Formula & System & Theory & Remark & Result \\
\hline
rock salt Al0.75Sc0.25N with P on 2.08% of the anion sites & stress-free, Al₃₆Sc₁₂PN₄₇ SQS supercell, one configuration & r²SCAN+rVV10 & - & effective CN of Al 5.8; average length of bonds to Al 2.059 Å; effective CN of Sc 5.9; average length of bonds to Sc 2.164 Å; effective CN of N 5.8; average length of bonds to N 2.079 Å \\
layered hexagonal phase of AlN containing magnesium at 16.7% and zirconium at 16.7% of the cation sites, constrained to stay flat & lattice-matched in plane to wurtzite (0001), biaxially strained by -1%, one SQS supercell (Al₃₂Mg₈Zr₈N₄₈) & r²SCAN+rVV10 & - & effective CN of Al 3.4; average length of bonds to Al 1.827 Å; effective CN of Mg 3.7; average length of bonds to Mg 1.974 Å; effective CN of Zr 4.1; average length of bonds to Zr 2.029 Å \\
layered hexagonal phase of AlN containing calcium at 8.33% and titanium at 8.33% of the cation sites, constrained to stay flat & lattice-matched in plane to wurtzite (0001), biaxially strained by -1%, one SQS supercell (Al₄₀Ca₄Ti₄N₄₈) & r²SCAN+rVV10 & - & effective CN of Al 3.3; average length of bonds to Al 1.811 Å; effective CN of Ca 4.4; average length of bonds to Ca 2.128 Å; effective CN of Ti 4.0; average length of bonds to Ti 1.901 Å \\
polar orthorhombic (Pca21) HfO2 with Al on 6.25% of the cation sites, Gd on 6.25% of the cation sites and compensating vacancies on 3.12% of the O sites & stress-free, one quasi-random Hf28Al2Gd2O62 cell & r²SCAN+rVV10 & the polar phase is strongly distorted & effective CN of Al 4.6; average length of bonds to Al 1.863 Å; effective CN of Hf 6.5; average length of bonds to Hf 2.123 Å; effective CN of Gd 7.0; average length of bonds to Gd 2.334 Å \\
layered hexagonal phase of AlN containing magnesium at 16.7% and titanium at 16.7% of the cation sites, constrained to stay flat & lattice-matched in plane to wurtzite (0001), biaxially strained by +3%, one SQS supercell (Al₃₂Mg₈Ti₈N₄₈) & r²SCAN+rVV10 & - & effective CN of Al 4.2; average length of bonds to Al 1.914 Å; effective CN of Mg 4.6; average length of bonds to Mg 2.042 Å; effective CN of Ti 4.4; average length of bonds to Ti 1.950 Å \\